Q: What does DFT (PBEsol) give for Mn2CoZn (#99) (at 10 GPa) (remark: doubtful)?
A: The density of states within about 0.2 eV of the Fermi level is 1.004 states/eV per atom, the mean Fermi velocity is 1.380 10⁵ m/s, the spin polarisation near the Fermi level is 63.78 % and the largest spin moment on one atom is 1.911 μB.